Computed values

* bare RuO2(110), ordered monolayer of the phosphonic acid C18H39O3P (R-PO(OH)2 → RPO3H* + H*, R = octadecyl, H* on a surface anion), 5.1 molecules per nm², 2 per cell: BEEF-vdW on rev-vdW-DF2 geometries (remark: not checked against measurements; r2SCAN+rVV10's magnetism here may be an artefact) work function of the bare surface 5.78 eV
* pristine (110) facet of Ta, ordered monolayer of the phosphonic acid C8H19O3P (R-PO(OH)2 → RPO3* + H2, R = octyl), packing density 5.21 molecules/nm², 2 per supercell: optB88-vdW on rev-vdW-DF2 geometries (remark: not checked against measurements; noisy by about 0.05 eV) work function of the bare surface 4.99 eV
* pristine (111) facet of Ni, ordered monolayer of the thiol C6HF5S (R-SH → RS* + ½ H2, R = pentafluorophenyl), packing density 3.85 molecules/nm², 2 per supercell: optB88-vdW on rev-vdW-DF2 geometries (remark: not checked against measurements; noisy by about 0.05 eV) work function of the bare surface 5.38 eV
* bare Al(111), ordered monolayer of the carboxylic acid C3H6O2 (R-COOH → RCOO* + ½ H2, R = ethyl), 3.63 molecules per nm², 1 per cell: BEEF-vdW on rev-vdW-DF2 geometries (remark: not checked against measurements) work function of the bare surface 4.29 eV
* pristine (111) facet of Ir, ordered monolayer of the alcohol C10H5F17O (R-OH → RO* + ½ H2, R = 1H,1H,2H,2H-perfluorodecyl), packing density 2.24 molecules/nm², 1 per supercell: r²SCAN+rVV10 on rev-vdW-DF2 geometries (remark: not checked against measurements) work function of the bare surface 5.64 eV
* pristine (0001) facet of Ti, ordered monolayer of the carboxylic acid C7H6O2 (R-COOH → RCOO* + ½ H2, R = phenyl), packing density 3.37 molecules/nm², 1 per supercell: r²SCAN+rVV10 on rev-vdW-DF2 geometries (remark: not checked against measurements; r2SCAN+rVV10's magnetism here may be an artefact) work function of the bare surface 4.62 eV
* pristine (111) facet of Ag, ordered monolayer of the alcohol C12H26O (R-OH → RO* + ½ H2, R = dodecyl), packing density 3.97 molecules/nm², 2 per supercell: optB88-vdW on rev-vdW-DF2 geometries (remark: not checked against measurements; noisy by about 0.05 eV) work function of the bare surface 4.81 eV
* bare θ-TaN(0001), Ta termination, ordered monolayer of the carboxylic acid C9H18O2 (R-COOH → RCOO* + ½ H2, R = octyl), packing density 5.38 molecules/nm², 2 per supercell: BEEF-vdW on rev-vdW-DF2 geometries (remark: not checked against measurements) work function of the bare surface 5.25 eV
* pristine (110) facet of Nb, ordered monolayer of the carboxylic acid C7H6O2 (R-COOH → RCOO* + ½ H2, R = phenyl), packing density 3.72 molecules/nm², 2 per supercell: optB88-vdW on rev-vdW-DF2 geometries (remark: not checked against measurements; noisy by about 0.05 eV) work function of the bare surface 4.70 eV
* pristine (111) facet of Au, ordered monolayer of the alcohol C18H38O (R-OH → RO* + ½ H2, R = octadecyl), packing density 5.49 molecules/nm², 2 per supercell: optB88-vdW on rev-vdW-DF2 geometries (remark: not checked against measurements; noisy by about 0.05 eV; without the herringbone reconstruction) work function of the bare surface 5.49 eV
* unmodified RuAl (110) surface, ordered monolayer of the thiol C11H24OS (R-SH → RS* + ½ H2, R = 11-hydroxyundecyl), packing density 3.99 molecules/nm², 1 per supercell: optB88-vdW on rev-vdW-DF2 geometries (remark: not checked against measurements; r2SCAN+rVV10's magnetism here may be an artefact; noisy by about 0.05 eV) work function of the bare surface 4.92 eV
* pristine (110) facet of Mo, ordered monolayer of C6H6O (R-OH → RO* + ½ H2, R = phenyl), packing density 4.09 molecules/nm², 2 per supercell: BEEF-vdW on rev-vdW-DF2 geometries (remark: not checked against measurements) work function of the bare surface 4.80 eV